DFT results

## Au6Pd2Hf (C2/m), (001) slab, 12.3 Å thin film
r2SCAN results
electron work function: 4.77 eV

## ZnPtRhTi (I-4m2), (100) slab, 8.0 Å thin film
AM05 results
electron work function: 4.27 eV

## AlPtLi2 (F-43m), (110) slab, 8.5 Å thin film
HSE06 results
electron work function: 3.91 eV

## RhZnSn (F-43m), (110) surface, 8.6 Å film
PBEsol results
electron work function: 4.45 eV

## CoIrCaSi2 (I-4m2), (100) slab, 7.9 Å thin film
r2SCAN results
electron work function: 4.19 eV

## PtTeSe4, Li substituting for Pt in a sheet, 25% Li
r²SCAN+SOC results
remark: doubtful
electron work function: 5.50 eV

## AlZnPd4Zr2 (P-3m1), (10-10) slab, 11.1 Å thin film
r2SCAN results
electron work function: 3.79 eV

## NiIrTiSc (F-43m), (110) slab, 10.9 Å thin film
HISS+SOC results
electron work function: 3.88 eV